Computed values

* 4H-SiC [P63mc], interstitial Ti, 4H polytype, charge +1, spin 3/2, about C3v symmetry, nucleus: Si with 4 C at 1.86 to 1.97 Å and 1 Ti at 2.47 Å, 2.47 Å from the atom with the most spin, mean of 3 alike: HSE06 spin-up minus spin-down electron count in the atom's Voronoi cell 0.071 electrons, s-orbital spin population in the atom's PAW sphere -0.003 electrons, Nd↑ − Nd↓ in the atom's PAW sphere 0.021 electrons
* Si [Fd-3m], cleavage through a sheet of interstitial F in the (111) plane, 1.95 F per nm² or 1 per 4 primitive cells of the plane, neutral cell, cut between atomic planes 2.36 Å apart: r²SCAN+rVV10 on r²SCAN geometries (remark: not checked against measurements; may depend on the slab's thickness; less certain, as the guest may lift the face's reconstruction) E_seg per F atom (bulk → relaxed cleavage surface, negative values weaken cohesion) -3.03 eV, relaxed (W_sep − W_sep,pure)/W_sep,pure -28.7 %, relaxed W_sep (total for the two surfaces) 2.35 J/m2
* CH2C(N)CHO adsorbed on the Cu(111) surface: rev-vdW-DF2 (remark: this method missed its lab check) ΔE_form (ref. CH4(g), NH3(g), H2O(g), H2(g)) 5.07 eV
* T-phase (P4mm) PbTiO3 (001) layer between two grounded V (001) contacts, 16 cation planes thick, ending in TiO2 below and PbO above, bcc V strained to fit the film, abrupt single-domain model, at the bottom electrode: r²SCAN+rVV10 (remark: this method missed its lab check; the electrode is strained by up to 7.9%; carriers spilled into the film in r2SCAN+rVV10, so barriers and fields reflect a pinned band edge, not the interface; sensitive to the k-mesh; includes any change in the interface's bonding) change in electron Schottky barrier height on polarization reversal (P away from minus toward the electrode) 0.22 eV, electron barrier change ΔΦn upon switching, scaled to the thick-film limit (polarization away from the electrode minus toward it) 0.22 eV, effective screening length of the electrodes 0.011 angstrom
* alpha-Al2O3 [R-3c, no. 167], substitutional silicon on the aluminum site (Si(Al)), each chemical potential set to the energy per atom of the pure element: rev-vdW-DF2 with HSE06 band edges (remark: not checked against measurements) E_form (EF at midgap) 1.90 eV, stable charge state q at midgap EF 1 e
* pristine anatase TiO2(101), C atom (in C2H6N; bonded to 3 H and N; one of 2 alike) of the adsorbed product of the step SiMe3(NMe2) → SiMe3* + NMe2*, adsorption density 0.86 nm⁻²: r²SCAN ΔSCF on r²SCAN+rVV10 geometries (remark: not checked against measurements; the product may have lower forms) EB(C 1s) − EB(C 1s of C bonded to 3 H and one N in SiMe3(NMe2) gas) -0.63 eV, initial-state C 1s CLS (ref.: C bonded to 3 H and N in gas-phase DMATMS) 0.82 eV, relaxation contribution to the C 1s XPS chemical shift (referenced to C with 3 H and one N as bonded neighbors in TMSDMA vapor) -1.45 eV
* the gas-phase dissociation MoCl3(NCMe)2 → MoCl3(NCMe) + MeCN, NCMe: acetonitrile: ωB97M-V//ωB97X-D3(BJ) (remark: not checked against measurements) bond strength (BDE, 0 K) 1.08 eV
* tetragonal ZnCdPt2 [P4/mmm, no. 123]: r²SCAN + spin-orbit coupling + Boltzmann transport (remark: the same calculation in r2SCAN missed its lab check) λa at 295 K, electron mean free path from (ρλ)_a/ρph,a 30.5 nm, c-axis electron mean free path at 295 K, ρλ/ρph 32.3 nm, λe along a (current-weighted, T = 295 K) 32.6 nm, current-weighted electron mean free path along the c axis at 295 K 34.0 nm
* interstitial H near the pseudomorphic Al0.25Ga0.75N/GaN(0001) interface, 0.1 Å into the Al0.25Ga0.75N from interface 2, the N face, (000-1), of GaN against Al0.25Ga0.75N, bonded to 1 Ga + 1 N at charge +1, bonded to 1 Al + 2 Ga at charge -1: r2SCAN (remark: one site in one model; shallow levels aren't counted) thermodynamically stable charge state for EF at the GaN valence band maximum 1 e, stable charge state at the CBM of GaN -1 e
* alpha-quartz SiO2, substitutional nitrogen on the oxygen site next to fluorine at an interstitial site (N(O)–F(i)), charge +1, spin 1/2, about C1 symmetry, nucleus: O with 2 Si at 1.58 to 1.64 Å, 2.63 Å from the atom with the most spin: PBEsol on HSE06 geometries isotropic part of the ¹⁷O hyperfine tensor -4.50 MHz, electron–nuclear dipolar coupling constant T for ¹⁷O (A∥ = A_iso + 2T) -5.68 MHz, electric quadrupole interaction constant eQV_zz/h of O-17 -4.48 MHz, spin-up minus spin-down electron count in the atom's Voronoi cell 0.033 electrons
* gaseous GaH2(OtBu), name: (tert-butoxo)dihydridogallium: PBE0-D3(BJ)//ωB97X-D3(BJ) (remark: not checked against measurements) vertical ionisation energy (VIE) 9.60 eV, first adiabatic ionization energy 8.79 eV, AEA 0.29 eV, anion VDE 1.17 eV
* amorphous silicon oxycarbide with 9% C and no H (modelled as Si42C10O64), reaction Si-C + H2O → Si-OH + H-C of one molecule with one Si-C bond, at one 1.89 Å bond picked as typical, with the attacked Si bonded to 3 O and 1 C, and the leaving C to 4 Si at angles of 107°, 114° and 117° to the bond, with the molecule beside it, before it reacts: r²SCAN+rVV10 (remark: the glass is a bond-switching model) Bader charge on Si at the site of attack 3.14 e, QTAIM charge of the leaving C atom -2.73 e, Bader charge on the O atom of the molecule -1.28 e, Bader charge q(H) of the transferred atom 0.62 e
* amorphous In-Ga oxide (In:Ga = 1:1), O atom (bonded to 2 In and 1 Ga; 3.47 Å from the defect) at interstitial H (charge -1; as H on metal; nearest metals Ga at 1.5 Å, In at 1.9 Å, In at 3.1 Å, Ga at 3.2 Å and Ga at 3.2 Å): LAK on r²SCAN geometries (remark: such values missed their lab check; a learned potential made the glass; usually not the lowest form at this charge) oxygen-17 quadrupolar coupling C_Q -4.40 MHz
* C [Fd-3m], N on C's site next to Si on C's site, charge -1, atom: C with 3 C at 1.52 to 1.53 Å and 1 Si at 1.81 Å, 1.8 Å from the defect: PBEsol ΔSCF on r²SCAN geometries (remark: such values missed their lab check) ΔEB(C 1s) relative to the perfect crystal -2.18 eV
* GeH + SiH3 dissociation channel of the isolated GeH(SiH3) molecule: r²SCAN-D4//ωB97X-D3(BJ) (remark: not checked against measurements) bond strength (BDE, 0 K) 2.31 eV
* reaction Ru(C2H5)Cp(CO)2* → Ru(cyclo[CCHCHCHCH])(C2H5)(CO)2* + H* on Ru(0001) precovered with 5.0 O per nm², A = 1.59 nm²: harmonic transition-state theory on RPBE//rev-vdW-DF2 (remark: may be too fast, as any rise to the separated fragments isn't counted) log10 of the unblocked reaction probability per gas-surface encounter at 300 °C (no blocking by the layer) -15.2
* 10-cation-layer free-standing (11-20) slab of hexagonal wurtzite ZnO (P63mc), with 4 adsorbed H2O per face in a 29 Å² surface unit cell: r²SCAN+rVV10 (remark: not checked against measurements) effective coordination number in cation layer 1 from the surface, averaged over both faces 4.3, effective coordination number in cation layer 2 from the surface, averaged over both faces 4.0, effective coordination number in cation layer 3 from the surface, averaged over both faces 4.0, effective coordination number in cation layer 4 from the surface, averaged over both faces 4.0, effective coordination number in cation layer 5 from the surface, averaged over both faces 4.0
* two-atom system of uncharged Na and Tl in free space, putative electronic ground state: scalar-relativistic r²SCAN energy of the second-lowest electron configuration found relative to the lowest at r = 1.5 Å 0.33 eV, energy of the second-lowest electron configuration found relative to the lowest at r = 1.6 Å 0.25 eV, energy of the second-lowest electron configuration found relative to the lowest at r = 1.8 Å 0.07 eV, energy of the second-lowest electron configuration found relative to the lowest at r = 2 Å 0.15 eV, energy of the second-lowest electron configuration found relative to the lowest at r = 2.2 Å 0.39 eV, energy of the second-lowest electron configuration found relative to the lowest at r = 2.4 Å 0.32 eV
* gaseous WF2Cl⁻, triplet, anion of: chlorodifluorotungsten: ωB97X-D3(BJ) ZPE correction 0.119 eV
* amorphous In-Ga oxide (In:Ga = 3:1), O atom (bonded to 3 In; to 4 In without the defect; 3.39 Å from the defect) at an O vacancy holding one H (charge -1; as H on metal; the missing O was bonded to 3 In and 1 Ga; nearest metals In at 2.1 Å, Ga at 2.2 Å, In at 2.5 Å, In at 2.7 Å and In at 3.7 Å): LAK on r²SCAN geometries (remark: such values missed their lab check; a learned potential made the glass; it may ionize in a larger cell; metals trap two of the electrons, and in HSE06 such forms are almost never as stable as charge +1) oxygen-17 quadrupolar coupling C_Q 4.32 MHz
* a free-standing (101) film of 3 cation layers cut from tetragonal (P42/nmc) ZrO2, indexed on a 3.6 × 3.6 × 5.2 Å cell, in-plane lattice relaxed, with areas as cut, bare: one-shot HSE06 on r²SCAN+rVV10 orbitals and geometries (remark: not checked against measurements) energy of the parent bulk crystal relative to the bulk monoclinic (P21/c) phase 96.6 meV per cation
* amorphous InGaZnO4 (cooled at 270 K/ps), O atom (bonded to 2 In, 1 Ga and 1 Zn at 1.89 to 2.35 Å), defect-free, quenched sample 3: r²SCAN with semicore states (remark: such values missed their lab check; a learned potential made the glass; the sign means little, as η is near 1) oxygen-17 quadrupolar coupling C_Q 3.07 MHz
* gaseous MoO2(NH2)2, name: diamidodioxomolybdenum: ωB97M-V//ωB97X-D3(BJ) contribution of molybdenum 4d atomic orbitals to the molecular orbital holding the excess electron in the relaxed anion 65 %, contribution of oxygen 2p atomic orbitals to the molecular orbital holding the excess electron in the relaxed anion 18 %, contribution of nitrogen 2p atomic orbitals to the molecular orbital holding the excess electron in the relaxed anion 5 %, contribution of hydrogen 1s atomic orbitals to the molecular orbital holding the excess electron in the relaxed anion 4 %, weight of the relaxed anion's excess-electron orbital outside the span of the occupied free-atom shells 4 %, root-mean-square radius of the excess electron's orbital at the optimized anion geometry 1.5 angstrom
* two-atom system of uncharged S and Sn in free space, zero of energy at infinitely separated atoms, lowest electronic state obtained: scalar-relativistic Hartree-Fock (remark: not checked against measurements) energy relative to the separated atoms at R = 0.25 Å 8477.3 eV, energy relative to the separated atoms at R = 0.3 Å 5665.3 eV, energy relative to the separated atoms at R = 0.35 Å 3901.8 eV, energy relative to the separated atoms at R = 0.4 Å 2738.5 eV, energy relative to the separated atoms at R = 0.45 Å 1981.5 eV, energy relative to the separated atoms at R = 0.5 Å 1474.0 eV